crystal, system, functional, "d_TS(N-H), breaking bond [Å]", "imaginary frequency of the transition state (magnitude, rigid slab) [cm⁻¹]", total net Bader charge of the adsorbed species in the TS geometry [e], change in forward activation energy on including zero-point energy [eV]
the reaction N2H4* → NH2NH* + H* on Ru(0001) precovered with 1.3 hfac per nm², "1.59 nm² cell, hfac: hexafluoroacetylacetonate", rev-vdW-DF2, 1.53, 1224, -0.06, -0.26
the reaction NH3* → NH2* + H* on Mo(321) precovered with 3.6 N(CH3)2 per nm², 1.11 nm² cell, rev-vdW-DF2, 1.33, 1285, -0.34, -0.19
bond scission of adsorbed NH₂NH that gives NHNH* and H* on rhodium (100), -, rev-vdW-DF2, 1.39, 1109, -0.31, -0.18
the reaction Ta(N(CH3)2)4(NH3)* → Ta(N(CH3)2)4(NH2)* + H* on N-terminated ε-TaN(10-11), -, rev-vdW-DF2, 1.30, 1156, -0.08, -0.18